DFT-PBEsol gives K₂Li₂MgZnTe₄ (space group Cm) (remark: doubtful) a static relative permittivity of 9.2.
r2SCAN+rVV10 gives SiC (space group P6̄m2) (-1% uniaxial strain parallel to [112̄0]) a lowest Γ-point phonon frequency excluding acoustic modes (imaginary reported as negative) of 60.92 1/cm, a lattice thermal conductivity (κxx + κyy + κzz)/3 at 300 K of 70.89 W/mK, a 300 K lattice thermal conductivity (LTC) transverse to the c axis of 104.1 W/mK, a c-axis lattice thermal conductivity at 300 K of 4.419 W/mK and an average lattice thermal conductivity of the isotopically pure crystal at 300 K of 72.28 W/mK. As measured, unstrained SiC (4H, P63mc) has a thermal conductivity of 4.9 W/(cm K), or 490 W/(m K) (298 K, high purity). As measured, unstrained SiC (6H, P63mc) has a thermal conductivity of 4.9 W/(cm K) (in the basal plane, 298 K) and a thermal conductivity of 273 W/(m K) (single crystal, along c, 300 K, semi-insulating).